{"formula": "orthorhombic CoSmGe", "sg": "Pnma", "case": "neutral missing Co atom (v(Co)), Co-rich", "xc": "r2SCAN", "formation energy [eV]": 0.3}
{"formula": "tetragonal AlNb₅Sb₂", "sg": "I4/mcm", "case": "neutral missing Sb atom (v(Sb)), Sb-rich", "xc": "r2SCAN", "remark": "ends as Nb on Sb's site beside a vacancy of Nb", "formation energy [eV]": 3.2}
{"formula": "rhombohedral Mg₂Cu₃SbO₆", "sg": "R3̄c", "case": "neutral missing Mg atom (v(Mg)), Mg-rich", "xc": "r2SCAN", "formation energy [eV]": 6.4}
{"formula": "orthorhombic GaKH₂", "sg": "Cmcm", "case": "neutral missing Ga atom (v(Ga)), Ga-rich", "xc": "r2SCAN", "formation energy [eV]": 2.1}
{"formula": "zircon-type VLuO₄", "sg": "I4₁/amd", "case": "neutral missing O atom (Va(O)), O-rich", "xc": "r2SCAN", "formation energy [eV]": 5.7}
{"formula": "trigonal Sc₂C", "sg": "P3̄m1", "case": "neutral missing C atom (v(C)), C-rich", "xc": "r2SCAN", "formation energy [eV]": 1.7}
{"formula": "thortveitite-type In₂Si₂O₇", "case": "neutral missing In atom (v(In)), In-rich", "xc": "r2SCAN", "formation energy [eV]": 10.7}
{"formula": "orthorhombic WTe₂", "sg": "Pmn2₁", "case": "neutral missing W atom (v(W)), site 2a at 0 0.59 0.49, W-rich", "xc": "r2SCAN+rVV10", "formation energy [eV]": 2.1}
{"formula": "orthorhombic Tm₂BaO₄", "sg": "Pnma", "case": "neutral missing Tm atom (v(Tm)), site 4c at 0.07 0.25 0.39, Tm-rich", "xc": "r2SCAN", "formation energy [eV]": 13.3}
{"formula": "trigonal Mg₂CaN₂", "sg": "P3̄m1", "case": "neutral missing Ca atom (v(Ca)), Ca-rich", "xc": "r2SCAN", "formation energy [eV]": 5.6}
{"formula": "orthorhombic Hg₂Er₃Li", "sg": "Cmmm", "case": "neutral missing Li atom (v(Li)), Li-rich", "xc": "r2SCAN", "formation energy [eV]": 0.8}
{"formula": "cubic HfRu₂Si", "sg": "Fm3̄m", "case": "neutral missing Ru atom (v(Ru)), Ru-rich", "xc": "r2SCAN", "formation energy [eV]": 0.9}
{"formula": "monoclinic Ti₁₃Ba₂O₂₂", "sg": "P2₁", "case": "neutral missing O atom (v(O)), site 2a at 0.38 0.16 0.63, O-rich", "xc": "r2SCAN+U", "formation energy [eV]": 6.2}
{"formula": "monoclinic BiLa₃O₃", "sg": "C2/m", "case": "neutral missing O atom (v(O)), site 4i at 0.34 0 0.99, O-rich", "xc": "r2SCAN", "formation energy [eV]": 6.5}
{"formula": "Sr3Ga3SbSi2O14", "sg": "P321", "case": "neutral Ga vacancy, Ga-rich", "xc": "r2SCAN", "formation energy [eV]": 10.2}
{"formula": "Nb4V2Si5", "sg": "Ibam", "case": "neutral Si vacancy, site 8j at 0.08 0.57 0, Si-rich", "xc": "r2SCAN", "formation energy [eV]": 2.3}